* gas-phase ligand exchange MoH2Cp2 + SiH2Cl2 → MoHCp2Cl + SiH3Cl: ωB97M-V//ωB97X-D3(BJ) (remark: not checked against measurements) enthalpic barrier at 298 K from infinitely separated reactants along the singlet reaction path 130.2 kJ/mol
* hexagonal PbGa₅Ba₅ (space group P6̄m2), structure optimized with r2SCAN: HSE06 average carrier speed at the Fermi level 5.23 ×10⁵ m/s
* a-Si₃N₄ with 4.3 NH₂/nm² and 4.3 NH/nm², reaction N-H* + Mo(C6H6)2 → N-Mo(C6H6)(C6H6·H)*, in-plane cell area 1.16 nm²: ωB97M-V//r²SCAN+rVV10 (remark: not checked against measurements; a structure isn't fully relaxed; its edge-sharing tetrahedra may be unusually reactive; one patch of a glass that a learned potential made; the slab has a lower form) reaction energy from the separated reactants to the adsorbed products 0.37 eV
* amorphous Ga-Zn oxide (Ga:Zn = 2:1), Zn atom (neighbours O at 1.92, 1.97, 2.01 and 2.45 Å; nearest metal Zn at 2.93 Å; 3.8 Å from the defect) at an O vacancy holding one H (charge 0; as H on metal; the missing O was bonded to 2 Ga and 1 Zn; nearest metals Zn at 1.8 Å, Ga at 1.8 Å, Ga at 2.4 Å, Ga at 3.0 Å and Ga at 3.3 Å): HSE06 on r²SCAN geometries (remark: not checked against measurements; a learned potential made the glass; the isotropic part lacks core polarization; this form is never the stable one in HSE06) contact hyperfine coupling to the Zn-67 nucleus -12.5 MHz, ⁶⁷Zn hyperfine principal value (smallest in magnitude) -11.9 MHz, ⁶⁷Zn hyperfine coupling A_yy (intermediate-magnitude principal value) -12.6 MHz, ⁶⁷Zn hyperfine principal value (largest in magnitude) -12.9 MHz
* gaseous Ta(OH)2⁻, triplet, anion of: dihydroxotantalum: ωB97X-D3(BJ) distance from the tantalum centre to a ligand oxygen atom 1.947 Å, oxygen–tantalum–oxygen angle 170 deg
* orthorhombic YSi (space group Cmcm), Y–Si vacancy pair: RPBE (remark: the same calculation in r2SCAN missed its lab check on diffusion in compounds) effective E_f of the defect in stoichiometric material at 300 °C 3.15 eV
* AlMeCl2 adsorbed on a free monolayer of MoS2, adsorbed as the whole molecule, 0.72 per square nanometre: r²SCAN+rVV10 minimum Al-S distance between adsorbate Al and surface S 2.63 Å, maximum change in Al–Cl bond length upon adsorption 0.030 Å, maximum change in Al–C bond length upon adsorption 0.010 Å, maximum change in C–H bond length upon adsorption 0.003 Å
* amorphous SiOCN with 11% H (modelled as Si40O40N18C10H14), one H2O molecule, at one cell's bottleneck, centred 3.09 Å from the nearest atom of the undisturbed glass, closest contact H to O 2.18 Å: r²SCAN+rVV10 (remark: the glass is a bond-switching model; for the intact gas, which may also react with the glass; the top is approximate, as no saddle converged) length of the jump through the saddle point 1.6 Å, largest net host-atom displacement for the hop across the barrier 0.2 Å, barrier height of that single hop above the higher of its two minima, at coarser numerical settings 0.00 eV, hopping barrier for that one jump from its deeper minimum, using coarser settings 0.10 eV
* otherwise clean Si(001)-2×1, with one C atom just under the site, reaction H* + H* → H2(g) (recombinative desorption) at neighbouring atoms of two dimers in one row (Si-H and Si-H), 2.36 nm² cell: rev-vdW-DF2//r²SCAN+rVV10 (remark: r2SCAN+rVV10 missed its lab check on barriers; a bare dimer is flat rather than buckled in some state; a state with two lone dangling bonds may have a lower, spin-polarized form) E_a 2.48 eV, reverse activation barrier measured from the adsorbed final state 0.45 eV
* free pair of neutral carbon and ruthenium atoms, lowest electronic state found, unrestricted calculation: scalar-relativistic r²SCAN number of spin-up minus spin-down electrons with the atoms 1 Å apart 0.00, number of spin-up minus spin-down electrons with the atoms 1.1 Å apart 0.00, number of spin-up minus spin-down electrons with the atoms 1.2 Å apart 0.00, number of spin-up minus spin-down electrons with the atoms 1.3 Å apart 0.00, number of spin-up minus spin-down electrons with the atoms 1.4 Å apart 0.00
* an isolated pair of neutral H and Ne atoms, lowest electronic state found, positive if the Ne end is positive: scalar-relativistic r²SCAN dipole moment at R = 0.25 Å 2.04 D, dipole moment at R = 0.3 Å 2.09 D, dipole moment at R = 0.35 Å 2.10 D, dipole moment at R = 0.4 Å 2.11 D, dipole moment at R = 0.45 Å 2.12 D, dipole moment at R = 0.5 Å 2.17 D
* the gas-phase ligand exchange HfI4 + BH3 → HfHI3 + BH2I: ωB97X-D3(BJ) Hf–I interatomic distance for the bond that reacts in the first reactant 2.64 Å, MBO(Hf–I) for the reacting bond in the first reactant 1.26, atomic charge of Hf in the first reactant from Hirshfeld population analysis 0.39 e, length of the reacting B–H bond in the second reactant 1.20 Å, Mayer bond order of the second reactant's reacting boron–hydrogen bond 0.98, Hirshfeld charge of the boron atom in the second reactant 0.18 e